Task: estimate the scalar-relativistic r2SCAN result for a single gas-phase pair of neutral Cd and I atoms (lowest state found, a positive value means I is the positive end of the dipole).
Answer: dipole moment function μ(R) at R = 1.4 Å 0.78 D, dipole moment function μ(R) at R = 1.5 Å 0.59 D, dipole moment function μ(R) at R = 1.6 Å 0.43 D, dipole moment function μ(R) at R = 1.8 Å 0.08 D, dipole moment function μ(R) at R = 2 Å -0.38 D and dipole moment function μ(R) at R = 2.2 Å -1.00 D